{"formula": "C5H6N10O", "sg": "P-1", "xc": "r2SCAN+rVV10", "shear modulus [GPa]": 10.2, "Young's modulus [GPa]": 26.3, "negative ratio of transverse to axial strain": 0.29, "theoretical density [g/cc]": 1.84, "bulk modulus [GPa]": 19.7, "elastic anisotropy index Aᵁ": 3.6}
{"formula": "La2ScPt4Sn3", "sg": "P-4m2, #115", "xc": "r²SCAN", "L*": 72, "a*": 2, "CIE b*": 6, "CIE 1976 a,b chroma": 7}
{"formula": "Mg3Ag2In3", "sg": "R32", "xc": "r²SCAN", "L*": 91, "a*": -1, "CIE b*": -2, "CIE 1976 a,b chroma": 2}
{"formula": "YCuPO", "sg": "P4/nmm, #129", "xc": "r²SCAN", "Im ε_inter at ħω = 3 eV": 2.1, "Im ε_inter at ħω = 5 eV": 9.0}
{"formula": "CuAlBr2Cl2", "sg": "C2, #5", "xc": "r2SCAN+rVV10", "Al–Cl nearest-neighbor distance [Å]": 2.16, "Al–Br nearest-neighbor distance [Å]": 2.31, "Cu–Cl nearest-neighbor distance [Å]": 2.32}
{"formula": "La4BiSbTe2", "sg": "P2/m, #10", "xc": "r2SCAN+rVV10", "elastic constant C44 [GPa]": 50.1, "elastic constant C55 [GPa]": 49.3, "elastic constant C66 [GPa]": 33.4, "elastic constant C15 [GPa]": -23.2, "elastic constant C25 [GPa]": 22.5, "elastic constant C35 [GPa]": -0.3}
{"formula": "ZnTiW(PO4)3", "sg": "R3c, #161", "xc": "r2SCAN+U", "elastic constant C11 [GPa]": 205, "elastic constant C12 [GPa]": 129, "elastic constant C13 [GPa]": 105, "elastic constant C33 [GPa]": 162, "elastic constant C44 [GPa]": 36.0, "elastic constant C14 [GPa]": 0.5}
{"formula": "Cs3Br2F", "sg": "Cmcm, #63", "xc": "r2SCAN+rVV10", "Cs–F nearest-neighbor distance [Å]": 2.77, "Cs–Br nearest-neighbor distance [Å]": 3.63}
{"formula": "Mg4Ag2Zn2Ga", "sg": "P-1, #2", "xc": "r²SCAN", "mean atoms-in-molecules (AIM) charge on Mg [e]": 1.49, "mean atoms-in-molecules (AIM) charge on Ag [e]": -1.20, "mean atoms-in-molecules (AIM) charge on Zn [e]": -1.25, "mean atoms-in-molecules (AIM) charge on Ga [e]": -1.08}
{"formula": "RuAuZn", "sg": "P4/nmm", "xc": "r²SCAN", "mean Ru Bader volume [Å3]": 14.8, "mean Au Bader volume [Å3]": 18.4, "mean Zn Bader volume [Å3]": 11.6}
{"formula": "AgBi2Se3F", "sg": "P21/m", "xc": "HSE06", "computed energy gap [eV]": 1.19}
{"formula": "RbKHg2Br6", "sg": "R3, #146", "xc": "HSE06", "computed lowest direct bandgap [eV]": 0.76, "computed band gap with SOC [eV]": 0.70, "computed minimum direct band gap with spin-orbit coupling [eV]": 0.70}
{"formula": "Na3Tl2InO6", "sg": "C2/m, #12", "xc": "r²SCAN", "elastic constant C46 [GPa]": -7.0}
{"formula": "RbSrAcCl6", "sg": "P-31c, #163", "xc": "r2SCAN+rVV10", "V/N [Å^3/atom]": 36.2}
{"formula": "Pd4Ag3Sb", "sg": "I4/mmm, #139", "xc": "r²SCAN", "mean atoms-in-molecules (AIM) charge on Pd [e]": -0.21, "mean atoms-in-molecules (AIM) charge on Ag [e]": 0.09, "mean atoms-in-molecules (AIM) charge on Sb [e]": 0.55}
{"formula": "Ti2MoZn", "sg": "P4/mmm, #123", "xc": "r²SCAN", "Mo quadrupolar coupling magnitude [MHz]": 4.26, "highest ν_NQR(Mo) [MHz]": 1.28, "principal component of the electric field gradient at the zinc site [×10²¹ V/m²]": 0.89, "Zn-site field-gradient asymmetry parameter": 0.00, "Zn quadrupolar coupling magnitude [MHz]": 2.63, "highest ν_NQR(Zn) [MHz]": 0.789}